LAK ΔSCF on r2SCAN geometries run on a-InGaZnO₄ (cooling rate 270 K/ps), Ga atom (neighbours O at 1.85, 1.86, 1.86 and 1.89 Å; nearest metal In at 2.98 Å; 3.29 Å from the defect) at an O vacancy (charge +2; the missing O was bonded to 3 In and 1 Zn; nearest metals In at 1.8 Å, Zn at 2.2 Å, In at 2.4 Å, In at 2.6 Å and Zn at 3.3 Å) (remark: not checked against measurements; a learned potential made the glass; includes a lasting rearrangement of the glass; without the cell's charged background, about 0.2 eV higher per unit of positive charge) finished: Ga 2p core-level binding energy shift relative to the Ga average in the defect-free film = 0.53 eV